First-principles data

ωB97M-V//r2SCAN+rVV10 gives the reaction O-H* + Si(nPr)(OMe)3 → O-Si(nPr)(OMe)2* + MeOH (Si(nPr)(OMe)3 = trimethoxy(propyl)silane) on methylated amorphous SiO₂ as a model for SiOCH, with 2.8 Si–CH₃ nm⁻² and 1.4 OH nm⁻² (supercell area of 1.45 nm²) (remark: r2SCAN+rVV10 missed its lab check on barriers; one patch of a glass that a learned potential made; the saddle covers only part of the step; the slab may have a lower form) an activation energy from the adsorbed state of 1.19 eV and a saddle-point energy relative to the isolated reactants of 0.14 eV.

r2SCAN ΔSCF predicts that a Zn atom (neighbours O at 1.87, 1.99, 2.06, 2.08 and 2.26 Å; nearest metal Ga at 2.90 Å) in amorphous InGaZnO4 (defect-free, quenched sample 5) (remark: not checked against measurements; a learned potential made the glass) has a Zn 2p core-level shift (CLS) from the mean Zn binding energy in the pristine film of -0.34 eV.

DFT-r2SCAN gives the Rh surface vacancy on MnP-structured RhSi(101) with mixed Rh–Si termination (terminating atoms displaced, lowest energy found at the periodicity of the truncated bulk) (remark: not checked against measurements) an effective formation energy at 300 °C relative to the stoichiometric bulk crystal of 1.14 eV.

r2SCAN+rVV10 gives the band of the rock of SiH3 bonded to Si (2 modes per cell) at the reacting site after the step Si2H6(g) → SiH3* + SiH3* (at the two atoms of one dimer (bare Si and bare Ge)) on otherwise H-covered Si(001)-2×1 (2.4 nm² cell) (remark: not checked against measurements; this method's intensities are noisy on Si and Ge, and weak ones by twofold or more; the product may have lower forms) an IIR per cell (E ⊥ surface) of 1.3 km/mol.

DFT-r2SCAN gives Si at the Hf position (SiHf) in monoclinic HfO₂ (ground-state configuration in each charge state) (remark: not checked against measurements) an algebraically smallest eigenvalue of Pij, the elastic dipole tensor, in the 0 charge state (positive if the crystal expands) of -16.9 eV, a median of the three elastic dipole tensor eigenvalues for the defect with charge 0 (positive when the crystal tends to expand) of 3.8 eV and a highest principal component of the elastic dipole tensor, P_max (charge state 0, positive for expansion of the host) of 6.2 eV.

transition-state theory on optB88-vdW//r2SCAN+rVV10 gives the reaction Hf(NMe2)4 → Hf(NMe2)3* + NMe2* (Hf(NMe2)4 = tetrakis(dimethylamido)hafnium) at a full inhibitor layer of acetylacetone (enol) (bound by Hacac → C5H7O2* + ½ H2; 3.3 per nm²), less one molecule per cell, on clean molybdenum (110) surface (10 Pa gas pressure, 1.54 nm² cell) (remark: not checked against measurements; an unconfirmed saddle; with estimated vibrations) a log10 of the surface reaction rate constant relative to the adsorbed state, k in s⁻¹, T = 250 °C of -3.6.

harmonic transition-state theory on r2SCAN+rVV10//rev-vdW-DF2 predicts that the surface reaction CH₃C(CH)OH_ads → CH₂C(CH)OH_ads + H_ads on single-crystal Ru(101̄1) (remark: the same calculation in rev-vdW-DF2 missed its lab check on barriers) has a log10 kf(200 °C) in s⁻¹ of 7.0, a log10 kf(300 °C) in s⁻¹ of 8.0, a log10 kf(400 °C) in s⁻¹ of 8.7 and a log10(k_rev/s⁻¹) at 300 °C, per site at unit coverages of 2.4.

DFT (LDA) predicts that oxygen-doped wurtzite AlN (6.25% of the anion sites) with 2.08% compensating cation vacancies (film orientation: (0001), biaxial strain: -3%, cell: Al₄₇N₄₅O₃) (remark: not checked against measurements) has a stiffened longitudinal acoustic velocity along c of 11.47 km s⁻¹.

ωB97M-V//ωB97X-D3(BJ) gives the gas-phase protolysis Pt(MeCp)(CH3)3 + HCOOH → Pt(HCOO)(CH3)3 + MeCpH (MeCpH: 1-methylcyclopentadiene) (remark: this method missed its lab check on activation energies) a ΔH‡ (298 K, singlet path, vs. separated reactants) of 73.8 kJ mol⁻¹.

r2SCAN ΔSCF on r2SCAN+rVV10 geometries gives an F atom (in F4H3MoN2; bonded to Mo; accepting 2 H bonds from N; one of 3 alike) of the adsorbed product of the step N-MoF5* + N2H4 → N-MoF4(NHNH2)* + HF (earlier: MoF6 binds at N-H and loses F as HF) on β-Si₃N₄(0001) (6.0 NH₂/nm², 6.0 NH/nm²) (adsorbate coverage of 0.67 per nm²) (remark: not checked against measurements; the product may have lower forms) a F 1s BE shift (reference: F attached to Mo in MoF₆ vapor) of -5.78 eV, a F 1s BE shift, initial-state part (reference: F bonded to Mo in gas-phase MoF₆) of -4.56 eV and an electronic relaxation part of the fluorine 1s XPS shift, referenced to F attached to Mo in MoF₆ vapour of -1.22 eV.

harmonic transition-state theory on RPBE//rev-vdW-DF2 gives the reaction SiH4* → SiH3* + H* on Rh(111) precovered with 7.0 Cl per nm² (1.01 nm² cell) a log10(sr) at 300 °C, with sr the reactive sticking coefficient without blocking by the layer of -1.4.

ωB97M-V//ωB97X-D3(BJ) gives the gas-phase dissociative ionization e⁻ + Zr(MeCp)2Me → Zr(MeCp)2⁺ + CH3 + 2 e⁻ (remark: not checked against measurements) a thermodynamic energy threshold E_thr at 0 K of 8.03 eV.

PBE0-D3(BJ)//ωB97X-D3(BJ) predicts that the gas-phase dissociative electron attachment e⁻ + Hf(OtBu)3 → Hf(OtBu)2 + OtBu⁻ (remark: not checked against measurements) has a thermodynamic energy threshold E_thr at 0 K of 3.30 eV.

DFT-r2SCAN predicts that interstitial O paired with Ta substituting for Cu in Cu (Fm3̄m, no. 225) (periodic simulation cell of 108 sites) has a Ta–O distance in the lowest-energy configuration found of 1.91 Å.